[r2SCAN meta-GGA] diamond cubic Si (Fd-3m), Pt on Si's site next to interstitial H, charge -1 (remark: such values missed their lab check; the ground state's spin is unsure; one k-point can split like atoms by about 0.3 eV; the frozen core may make Si's shifts 10 to 20% too large): initial-state Si 2p BE shift vs. pristine bulk (one atom at 3.8 Å from the defect center, lower-valued of 2 distinct environments there) = -0.27 eV, initial-state Si 2p core-level binding energy shift relative to the pristine crystal for an atom 3.8 Å from the defect center (higher value of 2 inequivalent site types at that distance) = -0.15 eV, mean Si 2p BE shift vs. defect-free bulk in the initial-state approximation (2 atoms 3.9 Å from the defect centre, lower-valued of 2 groups at this distance) = -0.39 eV, initial-state Si 2p core-level binding energy shift relative to the pristine crystal for an atom 3.9 Å from the defect center (higher value of 2 inequivalent site types at that distance) = -0.16 eV, Si 2p binding-energy shift from the defect-free crystal in the initial-state approximation (average of 2 atoms 4.2 Å from the defect center) = -0.41 eV, Si 2p initial-state CLS (binding-energy scale, perfect-crystal reference) of one atom at a distance of 4.7 Å from the defect centre = -0.43 eV
[r2SCAN+rVV10] NbCl5 adsorbed on Ir(111), with a quarter layer of O in fcc hollows (2×2), coverage 0.98 per nm², intact (remark: not checked against measurements; partly dissociated, with a bond stretched by over 18%; at best metastable, as a reacted form is lower in r2SCAN+rVV10; a bond of the surface opens): ΔE_ads (negative means binding) = -2.92 eV
[r2SCAN+rVV10] clean AlN(10-10), surface N atom (bonded to H and 3 Al; level with the adsorbate-free surface's top heavy atom) beside reacted HBr (split into Br (on Al) and H (on N)), areal coverage of 1.08 per square nanometer (remark: other products may be lower): r(N-H) = 1.02 Å, distance from N to its nearest bonded Al neighbour = 1.88 Å, maximum N–Al bond length = 1.91 Å
[HSE06-D3(BJ)//r2SCAN+rVV10] α-quartz SiO2(10-10) with 7.6 vicinal silanols per nm², reaction O-H* + SiMe3(NMe2) → O-SiMe3* + HNMe2 (first ligand exchange), 1.31 nm² cell (remark: not checked against measurements): precursor-state adsorption energy before reaction (negative = bound) = -0.98 eV, energy of the separated products relative to the separated reactants, at the best site found = -0.93 eV
[rev-vdW-DF2] CCC adsorbed on Si-terminated PtSi(011) (axes b < a < c) (remark: the surface itself rearranges): shortest adsorbate-to-substrate C–Si bond distance = 1.86 Å, shortest adsorbate-to-substrate C–Pt bond distance = 2.32 Å, r_max(C–C), adsorbate-internal bonds = 1.40 Å
[scalar-relativistic LDA] pair of neutral Fe and Ir atoms in vacuum, lowest electronic state found, relative to the separated-atom limit (remark: not checked against measurements): pair potential V(r) at r = 0.3 Å = 10897.1 eV, pair potential V(r) at r = 0.35 Å = 7203.4 eV, pair potential V(r) at r = 0.4 Å = 4868.9 eV, pair potential V(r) at r = 0.45 Å = 3400.1 eV, pair potential V(r) at r = 0.5 Å = 2440.6 eV, pair potential V(r) at r = 0.6 Å = 1312.4 eV
[r2SCAN meta-GGA] Cu adatom on the (100) surface of fcc Cu, unreconstructed surface, larger 175-site supercell (remark: not checked against measurements): formation energy E_f, bulk reference = 0.69 eV
[B2GP-PLYP-D3(BJ)//ωB97X-D3(BJ)] gas-phase dissociative electron attachment e⁻ + ZnF(acac) → ZnF + acac⁻, acac: acetylacetonato (remark: not checked against measurements): reaction threshold energy from thermochemistry at 0 K = 1.38 eV
[scalar-relativistic ωB97M-V] pair of neutral N and Ca atoms in vacuum, lowest electronic state found, relative to the separated-atom limit (remark: not checked against measurements): pair potential V(r) at r = 0.1 Å = 10342.9 eV, pair potential V(r) at r = 0.125 Å = 7266.6 eV, pair potential V(r) at r = 0.15 Å = 5365.7 eV, pair potential V(r) at r = 0.2 Å = 3176.5 eV, pair potential V(r) at r = 0.25 Å = 2002.1 eV, pair potential V(r) at r = 0.3 Å = 1327.0 eV
[r2SCAN+rVV10] 180° domain boundary on (11-20) in wurtzite Al0.333Sc0.333Ga0.333N, armchair IDB, one random alloy configuration, 240 sites: a (single domain) = 3.277 Å, c_single-domain = 5.110 Å
[scalar-relativistic ωB97M-V] pair of neutral Fe and Ni atoms in vacuum, different orbitals for different spins, lowest state found (remark: unlike r2SCAN's): net number of unpaired electrons at 2 Å = 6
[DD-RSH-CAM] zinc-blende cadmium monosulfide, Sn-for-Cd substitution (Sn_Cd) (remark: a charge may not be stable): 300 K emission peak width (FWHM) for capture of a VBM hole by the +1 charge state = 0.48 eV